HfGe$_{2}$MoTe$_{3}$O$_{2}$F$_{16}$ (C2, no. 5) | r2SCAN+rVV10 | total magnetic moment per atom 0.0 μB/atom
Ba$_{2}$Ru$_{2}$Cu$_{4}$As$_{5}$ (I4/mmm, no. 139) | r²SCAN | D$_{calc}$ 7.09 g/cc | E$_{compound}$ − E$_{competing}$ phases 42 meV per atom | cohesive energy of the solid 4.13 eV atom⁻¹ | N(E$_{F}$) 0.47 per eV per atom
Ba2Sr3O(O2)4 (I4/mmm) | r²SCAN | total magnetic moment per atom 0.0 μB/atom
Y$_{2}$In$_{12}$Sn$_{10}$PTe$_{23}$ (Imm2, no. 44) | r2SCAN+rVV10 | compression modulus 46 GPa
Ga$_{3}$IO$_{8}$ (Cmmm, no. 65) | G0W0 with spin-orbit coupling | theoretical E$_{g}$ 2.4 eV
GdIn7Se19S (P21) | r2SCAN+rVV10 (remark: the magnetic order is undecided) | total magnetic moment per atom 0.2 μB/atom
Li$_{3}$Au$_{2}$Ge$_{2}$ (R-3m, no. 166) | r²SCAN | total magnetic moment per atom 0.0 μB/atom
ThNiCu$_{2}$(11-26) (R-3m, no. 166), without spin polarization | r²SCAN | work function 3.5 eV
nickel dinitrate (Ni(NO$_{3}$)$_{2}$) (R-3, no. 148) | r2SCAN+U+rVV10 | compression modulus 55 GPa
half-Heusler ZrPdBi, neutral Zr vacancy (VZr), Zr-rich conditions | r²SCAN | energy of formation -1.4 eV
Rb12Zn17GeS24 (C2) | HSE | theoretical E$_{g}$ 2.9 eV
PtAg$_{3}$ (Pm-3m, no. 221) | r²SCAN | cell volume per atom 17 Å3/atom
LaCo2Al9 (P6/mmm), (10-10) surface, no spin | r²SCAN | work function 3.9 eV
tungsten telluride (WTe$_{2}$) (R3m, no. 160) | r2SCAN+D4 | E$_{form}$ -0.1 eV atom⁻¹ [expt.: WTe2 (Pmn21): formation enthalpy -38 kJ/mol (single crystal, 298.15 K, fluorine combustion calorimetry)]
Ba$_{7}$Cd$_{2}$Te$_{8}$ (R-3m, no. 166) | r2SCAN+rVV10 | compression modulus 32 GPa
Cu31O16 (R-3m) | r²SCAN | total magnetic moment per atom 0.0 μB/atom